DFT results

amorphous Ga-Zn-O with Ga:Zn = 5:1, O atom (bonded to 2 Ga and 1 Zn at 1.89 to 1.94 Å), defect-free, quenched sample 6
functional: HSE06 on r²SCAN geometries
remark: such values missed their lab check; a learned potential made the glass
C_Q(¹⁷O): 5.10 MHz

amorphous phase of In-Ga-Zn-O with 1:1:2 cation stoichiometry, O atom (bonded to 3 In and 1 Zn; 3.76 Å from the defect) at an O vacancy (charge +2; the missing O was bonded to 1 In, 1 Ga and 1 Zn; nearest metals In at 2.2 Å, Ga at 2.3 Å, Zn at 2.4 Å, Zn at 3.2 Å and Zn at 3.3 Å)
functional: r2SCAN meta-GGA
remark: such values missed their lab check; a learned potential made the glass
C_Q(¹⁷O): 3.34 MHz
electric field gradient asymmetry parameter: 0.47

amorphous In-Ga-O with In:Ga = 1:5, O atom (bonded to 1 In and 2 Ga at 1.83 to 2.12 Å) (the lower in coupling of 2 such), defect-free, quenched sample 7
functional: HSE06 on r²SCAN geometries
remark: such values missed their lab check; a learned potential made the glass
C_Q(¹⁷O): 5.42 MHz

amorphous phase of In-Ga-Zn-O with 2:3:1 cation stoichiometry, O atom (bonded to 1 In and 2 Ga; to 2 In and 2 Ga without the defect; 3.28 Å from the defect) at an O vacancy (charge 0; the missing O was bonded to 1 In, 1 Ga and 2 Zn; nearest metals Ga at 1.3 Å, Zn at 1.8 Å, Zn at 1.9 Å, In at 2.4 Å and In at 3.3 Å)
functional: HSE06 on r²SCAN geometries
remark: such values missed their lab check; a learned potential made the glass; the sign means little, as η is near 1
C_Q(¹⁷O): 3.66 MHz

amorphous In2O3, O atom (bonded to 4 In at 2.17 to 2.19 Å), defect-free, quenched sample 7
functional: HSE06 on r²SCAN geometries
remark: such values missed their lab check; a learned potential made the glass; the sign means little, as η is near 1
C_Q(¹⁷O): 1.16 MHz

amorphous In-Ga-O with In:Ga = 2:1, O atom (bonded to 2 In and 1 Ga; 3.76 Å from the defect) at interstitial H (charge -1; as H on metal; nearest metals In at 1.8 Å, In at 1.8 Å, Ga at 3.0 Å, Ga at 3.1 Å and In at 3.3 Å)
functional: LAK on r²SCAN geometries
remark: such values missed their lab check; a learned potential made the glass; usually not the lowest form at this charge
C_Q(¹⁷O): 2.86 MHz

amorphous phase of In-Ga-Zn-O with 1:2:1 cation stoichiometry, O atom (bonded to 1 In, 1 Ga and 1 Zn; 2.95 Å from the defect) at interstitial H (charge -1; as a hydroxyl; nearest metals Zn at 2.5 Å, Ga at 2.5 Å, Ga at 2.6 Å, Zn at 2.9 Å and Ga at 3.1 Å)
functional: LAK on r²SCAN geometries
remark: such values missed their lab check; a learned potential made the glass; it may ionize in a larger cell; metals trap two of the electrons, and in HSE06 such forms are almost never as stable as charge +1; includes a lasting rearrangement of the glass
C_Q(¹⁷O): -5.19 MHz

amorphous Ga-Zn-O with Ga:Zn = 1:1, O atom (bonded to 1 Ga and 3 Zn; 3.61 Å from the defect) at an O vacancy holding one H (charge +1; as H on metal; the missing O was bonded to 1 Ga and 3 Zn; nearest metals Zn at 2.0 Å, Zn at 2.0 Å, Ga at 2.1 Å, Zn at 2.1 Å and Ga at 3.2 Å)
functional: r2SCAN meta-GGA
remark: such values missed their lab check; a learned potential made the glass; the sign means little, as η is near 1
C_Q(¹⁷O): -2.85 MHz
electric field gradient asymmetry parameter: 0.93